First-principles data

At the hybrid DFT (HSE06) level, MgSn₂O₅ (space group Cmcm) shows an enthalpy of formation of -1.93 eV/atom. At the DFT (r2SCAN) level, YPaO₄ (space group R3̄m) shows a density ρ of 8.02 g cm⁻³ and an atomisation energy per atom of 7.58 eV/atom. At the DFT (r2SCAN) level, the (100) surface of Hf2C (space group P42/mnm) shows a surface energy γ of 2.23 J/m^2. According to DFT (r2SCAN), a TaNb₂Ni₉(1 1 6) slab (space group I4/mmm) (no spin) has a work function φ of 4.83 eV.